DFT results

Crystal, Case, Method, Remark, Result
clean Si0.5Ge0.5(100) p(2x2) slab with tilted dimers, "one impact of a neutral 15 eV Ar atom, perpendicular impact on a slab at 0 K, lateral offsets of 0.80 Å from an uppermost Ge and 1.81 Å from Ge lying 1.5 Å below the top, depth positive below the highest host atom", r2SCAN molecular dynamics, "one trajectory, not a mean", instantaneous slab kinetic energy (t = 51.5 fs) 8.30 eV; instantaneous slab kinetic energy (t = 64.9 fs) 8.60 eV; instantaneous slab kinetic energy (t = 91.4 fs) 5.69 eV; instantaneous slab kinetic energy (t = 123.9 fs) 4.08 eV; instantaneous slab kinetic energy (t = 174.9 fs) 3.34 eV; instantaneous slab kinetic energy (t = 204.9 fs) 2.76 eV
initially clean buckled-dimer Si(100)-p(2×2) with 13.5 F atoms added per nm², "one impact of a neutral 25 eV He atom, normally incident, aimed 0.72 Å from F at height 1.0 Å and 1.81 Å from Si at depth 0.2 Å, substrate temperature 0 K, depths relative to the highest substrate atom, negative above it", r2SCAN molecular dynamics, "one trajectory, not a mean", instantaneous slab kinetic energy (t = 77.1 fs) 6.47 eV; instantaneous slab kinetic energy (t = 118.8 fs) 6.36 eV; instantaneous slab kinetic energy (t = 242.7 fs) 8.02 eV
rearranged form of bare β-Si3N4(0001), "one impact of a neutral 50 eV Ar atom, incident at 75° from the normal, on a line that passes 1.55 Å from N 0.5 Å below the top and 1.64 Å from Si 0.9 Å below the top, slab at 0 K, depths below the host's highest atom, negative above it", r2SCAN molecular dynamics, "one trajectory, not a mean", instantaneous slab kinetic energy (t = 25.9 fs) 0.00 eV; instantaneous slab kinetic energy (t = 30.1 fs) 0.00 eV; instantaneous slab kinetic energy (t = 52 fs) 1.43 eV; instantaneous slab kinetic energy (t = 74 fs) 4.45 eV; instantaneous slab kinetic energy (t = 97.4 fs) 3.40 eV; instantaneous slab kinetic energy (t = 125.3 fs) 4.31 eV
bare Mo(110), "one impact of a neutral 25 eV Xe atom, incident along the normal, on a line that passes 0.87 Å from Mo at the top and 0.84 Å from Mo 2.1 Å below the top, slab at 0 K, depths below the host's highest atom, negative above it", r2SCAN molecular dynamics, "one trajectory, not a mean", instantaneous slab kinetic energy (t = 1.3 fs) 0.00 eV; instantaneous slab kinetic energy (t = 11.6 fs) 0.00 eV; instantaneous slab kinetic energy (t = 22.3 fs) 0.00 eV; instantaneous slab kinetic energy (t = 33 fs) 0.01 eV; instantaneous slab kinetic energy (t = 44 fs) 0.19 eV; instantaneous slab kinetic energy (t = 54.6 fs) 5.27 eV